Relaxed structures from a DFT study of an N vacancy near the interface of Si3N4 on the polar faces of Al0.25Ga0.75N

They can include metastable forms and reference structures, such as a clean host or a free molecule. Learned potentials proposed many of the starting structures, and made any amorphous part.

A reaction's end (Al20Ga55H22N145Si50, charge +2), relaxed in HSE06:
292
Lattice="11.4786 0 0 -0.4415 11.4701 0 -0.3003 -0.2072 23.7841" pbc="T T T"
H 7.289 10.293 0.036
N 10.198 1.126 0.49
N 0.06 6.577 0.502
N 9.15 4.327 0.713
N 3.301 5.69 0.711
N 6.971 1.957 0.787
N 3.79 2.654 0.835
N 0.769 3.508 0.841
N 5.873 5.077 0.764
N 2.153 8.849 0.818
N 10.561 9.624 0.822
N 4.292 11.057 0.792
N 8.29 7.327 0.873
N 1.637 0.362 0.952
N 5.24 8.035 0.996
N 7.467 10.397 1.021
Ga 8.727 2.436 1.284
Ga 7.748 5.519 1.323
Ga 1.822 7.005 1.284
Ga 10.124 7.813 1.333
Al 9.255 10.921 1.337
Ga 6.531 0.254 1.442
Al 0.4 1.624 1.357
Ga 5.672 3.174 1.375
Ga 10.91 4.811 1.389
Al 0.834 10.136 1.42
Ga 3.348 0.838 1.483
Ga 2.568 4.013 1.483
Ga 3.902 9.332 1.536
Ga 7.01 8.612 1.569
Al 4.808 6.335 1.691
N 9.228 10.902 3.243
N 0.36 1.726 3.267
N 8.779 2.474 3.266
N 5.649 3.299 3.34
N 10.956 4.814 3.298
N 7.78 5.519 3.291
N 1.778 7.044 3.268
N 10.101 7.8 3.277
N 0.861 10.03 3.321
N 6.519 0.18 3.379
N 3.481 0.935 3.404
N 2.577 4.066 3.388
N 3.895 9.308 3.444
N 4.779 6.322 3.498
N 6.946 8.586 3.467
Ga 1.675 0.409 3.935
Ga 6.985 1.988 3.944
Ga 9.174 4.269 3.922
Ga 10.541 9.611 3.935
Ga 10.096 1.212 3.951
Ga 3.903 2.735 4
Ga 0.787 3.493 3.965
Al 6.089 5.016 3.998
Al 3.015 5.8 4.022
Ga -0.027 6.57 3.961
Ga 8.321 7.293 3.966
Al 2.141 8.816 3.987
Ga 7.454 10.415 3.987
Al 5.218 8.096 4.076
Ga 4.341 11.133 4.064
N 1.687 0.439 5.893
N 10.092 1.213 5.894
N 6.976 1.945 5.904
N 3.884 2.742 5.93
N 0.773 3.526 5.908
N 9.241 4.29 5.874
N 6.102 5.025 5.868
N 2.981 5.826 5.893
N -0.023 6.546 5.908
N 8.33 7.338 5.898
N 5.191 8.124 5.93
N 2.158 8.821 5.883
N 10.529 9.632 5.876
N 7.418 10.444 5.928
N 4.361 11.118 5.998
Al 6.543 0.201 6.547
Ga 8.756 2.489 6.509
Ga 5.661 3.243 6.549
Ga 2.555 4.026 6.55
Al 10.976 4.789 6.506
Ga 7.872 5.543 6.503
Ga 4.775 6.309 6.536
Al 1.707 7.085 6.517
Ga 10.108 7.854 6.522
Ga 6.985 8.634 6.519
Al 3.883 9.357 6.541
Ga 0.824 10.124 6.548
Ga 9.208 10.903 6.549
Ga 3.444 0.952 6.575
Ga 0.377 1.72 6.56
N 6.531 0.216 8.444
N 8.752 2.501 8.449
N 10.986 4.789 8.401
N 7.822 5.552 8.43
N 1.716 7.096 8.389
N 3.911 9.333 8.423
N 3.418 0.998 8.528
N 0.411 1.698 8.521
N 5.625 3.281 8.496
N 2.604 4.001 8.493
N 4.821 6.314 8.482
N 10.1 7.904 8.46
N 6.946 8.627 8.454
N 0.84 10.186 8.513
N 9.206 10.911 8.495
Ga 9.195 4.31 9.022
Ga -0.05 6.6 9.024
Ga 8.311 7.358 9.015
Al 5.219 8.095 9.026
Ga 10.083 1.234 9.104
Ga 6.978 1.998 9.097
Al 3.893 2.753 9.112
Ga 0.831 3.512 9.129
Al 6.103 5.032 9.052
Ga 3.013 5.814 9.089
Ga 2.144 8.859 9.115
Ga 7.421 10.413 9.094
Ga 4.307 11.137 9.081
Al 1.71 0.451 9.164
Ga 10.553 9.69 9.183
N 9.191 4.328 10.944
N 6.124 5.012 10.942
N -0.025 6.652 10.943
N 8.336 7.394 10.921
N 5.208 8.104 10.909
N 10.065 1.304 11.046
N 3.901 2.77 11.007
N 2.959 5.853 11.029
N 4.266 11.062 11.024
N 1.679 0.459 11.08
N 7.036 1.993 11.068
N 0.812 3.503 11.124
N 2.171 8.818 11.076
N 7.42 10.431 11.057
N 10.552 9.763 11.2
Ga 10.964 4.876 11.513
Ga 4.779 6.294 11.53
Ga 6.459 0.188 11.617
Al 0.349 1.712 11.64
Al 8.787 2.592 11.566
Ga 5.667 3.243 11.617
Ga 7.855 5.634 11.572
Ga 10.091 7.912 11.594
Ga 6.979 8.614 11.555
Al 3.918 9.278 11.59
Ga 3.461 0.974 11.719
Al 1.664 7.083 11.666
Ga 9.129 11.037 11.742
Ga 2.6 4.067 11.757
Ga 0.934 10.131 11.853
H 0.238 1.499 13.223
H 3.645 1.13 13.296
N 8.964 2.972 13.367
N 10.796 5.23 13.439
N 5.013 6.157 13.424
N 6.975 8.324 13.448
N 6.105 0.108 13.469
N 8.069 5.796 13.491
N 1.385 7.183 13.539
N 9.98 7.841 13.489
N 4.051 8.724 13.546
N 2.957 4.31 13.631
N 5.593 3.202 13.75
N 9.022 0.039 13.816
H -0.013 4.565 13.849
N 1.581 9.864 13.807
H 6.562 3.486 13.928
Si 9.155 4.596 13.906
H 4.249 9.662 13.926
Si 8.383 7.442 13.994
Si 5.484 7.661 14.021
Si -0.223 6.869 14.093
Si 4.545 4.718 14.172
H 0.475 2.659 14.259
Si 2.375 8.375 14.297
H 9.326 11.016 14.358
Si 5.681 1.452 14.496
Si 6.969 11.253 14.521
Si 8.877 1.76 14.552
N 0.579 3.4 14.964
Si 2.186 3.938 15.088
Si 0.923 10.643 15.103
N 7.313 1.459 15.197
N 1.569 0.843 15.402
N 10.698 10.697 15.511
N 9.216 4.335 15.571
N 3.415 2.796 15.696
N 5.681 7.716 15.736
N 8.447 7.904 15.704
N 10.128 1.865 15.76
N -0.399 6.82 15.85
N 6.602 10.26 15.843
N 4.74 0.635 15.863
N 4.655 4.955 15.898
Si 10.643 3.486 15.968
N 2.796 8.067 15.996
Si -0.068 0.842 16.13
Si 3.063 1.242 16.151
H 9.062 5.123 16.183
N 1.912 5.273 16.222
Si 7.023 8.644 16.285
Si 9.796 7.624 16.713
Si 4.362 7.979 16.719
N 1.285 10.049 16.745
Si 4.573 3.478 16.775
Si 5.261 10.928 16.806
H 6.676 2.449 17.024
Si 3.389 5.454 17.014
Si 0.464 5.766 16.969
Si -0.363 10.226 17.126
N 11.063 4.233 17.424
Si 2.498 9.182 17.438
N 4.22 9.626 17.359
N 5.965 2.862 17.642
H 6.739 6.218 17.703
N 2.664 1.37 17.805
N 10.303 8.94 17.762
N -0.136 0.332 17.853
N 9.382 6.475 17.909
N 4.016 6.743 17.924
N 3.512 4.043 18.021
N 7.032 8.81 18.01
N 6.728 0.194 18.119
H 8.92 2.048 18.136
H 2.049 0.657 18.169
N 0.596 6.72 18.434
Si 7.903 6.058 18.602
Si 2.79 2.738 18.806
Si 9.95 3.893 18.768
N 8.209 4.388 18.828
Si 7.304 10.39 18.762
N 9.605 2.2 18.875
Si 6.66 3.736 19.086
Si 10.331 0.696 19.235
Si 10.55 6.526 19.173
N 2.103 8.84 19.184
Si 5.785 1.154 19.268
N 8.935 10.687 19.318
Si 10.09 9.318 19.449
Si 4.229 6.237 19.595
Si 6.481 8.116 19.557
Si 1.596 7.258 19.769
N 4.049 2.2 19.902
N 1.426 3.022 19.854
N 5.383 4.808 19.861
N 10.811 4.94 19.889
N 4.489 11.263 19.94
N 2.539 5.839 20.102
N 7.505 6.864 20.087
N 9.898 7.788 20.132
N 4.88 7.86 20.131
N 6.463 2.469 20.247
N 6.608 9.727 20.199
N 2.123 0.3 20.352
Si 1.094 4.634 20.425
N -0.053 9.883 20.432
Si 1.688 10.03 20.437
Si 3.732 0.683 20.688
Si 4.728 9.618 20.729
Si 4.999 3.383 20.778
N 10.95 0.925 20.927
Si 1.087 1.57 20.871
H -0.407 10.706 20.929
H 9.782 5.483 21.221
Si 8.68 7.432 21.275
H 0.13 8.177 21.334
N 0.705 7.334 21.381
N 3.074 9.811 21.588
Si 7.226 10.064 21.793
N 8.353 0.229 22.044
N 0.738 4.77 22.141
N 9.586 6.026 22.096
N 8.196 8.736 22.193
N 4.05 0.906 22.348
N 4.156 3.663 22.265
N 5.491 10.063 22.304
H 7.583 0.792 22.421
Si 9.821 1.168 22.388
N 1.572 2.185 22.409
N 10.15 2.904 22.445
H 4.592 6.225 22.423
Si -0.126 6.218 22.496
Si 8.724 4.021 22.678
Si 4.014 10.771 22.836
Si 3.262 2.286 22.92
Si 0.328 3.289 22.901
Si 4.321 5.055 23.277
H 1.948 8.699 23.585
H 10.203 9.415 23.585
H 7.925 7.348 23.659
H 4.952 7.823 23.761
